DFT results

## NiRuGe₂ [P4/mmm]
WC results
density of states within about 0.2 eV of the Fermi level: 0.563 states/eV per atom

## Ti₂SrPbO₆ [Pmm2]
optB86b-vdW results
remark: doubtful
hole mass (harmonic mean over directions): 1.450 m_e

## ordered Cd₀.₂₅Hg₀.₂₅Zn₀.₅S [P3m1], -2% (0001) biaxial strain
Stillinger-Weber (force field) results
energy relative to the unstrained cell: 7.985 meV/atom
mean in-plane stress, positive in tension: -2.811 GPa

## Al₃P₂As [Imm2], +1.6% (001) biaxial strain
DFT (LDA) results
lattice constant a: 3.958 Å
lattice constant b: 11.87 Å
lattice constant c: 5.414 Å
density: 2.844 g/cm³
mean distance to the nearest neighbour: 2.380 Å
shortest distance from P to its first shell of neighbours: 2.369 Å

## ordered W₀.₂₅Mo₀.₇₅O₂ [P6̄m2], uniaxially strained by +2% along [11̄00]
rev-vdW-DF2 results
hole mass (harmonic mean over directions): 0.521 m_e
energy relative to the unstrained cell: 5.754 meV/atom
uniaxial stress, positive in tension: 8.053 GPa

## ordered Al₀.₅In₁.₅O₃ [R3], -2.4% biaxial strain parallel to (112̄0), zero out-of-plane strain
DFT-PBE results
mean distance to the nearest neighbour: 1.980 Å
shortest distance from O to its first shell of neighbours: 1.895 Å
longest distance from O to its first shell of neighbours: 2.291 Å

## dimagnesium silicate [Fd3̄m]
DFT-PBE results
density: 3.450 g/cm³
mean distance to the nearest neighbour: 1.797 Å
lattice constant a: 8.152 Å
mean distance from the Mg site to its 6 nearest neighbours: 2.088 Å
measured: density 3.56 g/cm³ (spinel, 298 K), a = 8.09 Å (spinel)

## Si9Ge3N16 [P1], -0.5% biaxial strain in the (100) plane
GFN1-xTB (tight binding) results
calculated band gap: 4.08 eV

## titania [Fd3̄m], +2.25% (001) biaxial strain
DFT (LDA) results
static dielectric constant: 7.0
measured: unstrained TiO2 (phase not stated): static permittivity 85 (at 10 GHz)

## PbGeS₂Se₂, two-dimensional (2D) nanosheet
HSEsol results
calculated band gap: 0.00 eV

## SnTaS₂Se₂ [P3m1], -1.6% (0001) biaxial strain
PBE+D3(BJ) results
lattice constant a: 3.519 Å
lattice constant c: 11.97 Å
density: 6.749 g/cm³
mean distance to the nearest neighbour: 2.556 Å
shortest distance from Sn to its first shell of neighbours: 2.546 Å
longest distance from Sn to its first shell of neighbours: 2.649 Å

## AlGa₅As₆ [P3m1]
DFT-PBE results
electron effective mass: 0.02 electron masses